crystal	space group	method	remark	energy of formation [eV per atom]
ordered Sn$_{0.75}$Si$_{0.25}$O$_2$	No. 71	SCAN+rVV10	doubtful: it includes the strain energy of another functional's geometry	-2.1
Ta3WSi2	Fmm2	r²SCAN+SOC	-	-0.5
Pt3Zn	P-6m2	DFT-LDA	-	-0.2
MgSn	No. 221	MACE-MPA-0 (machine-learned potential)	-	-0.1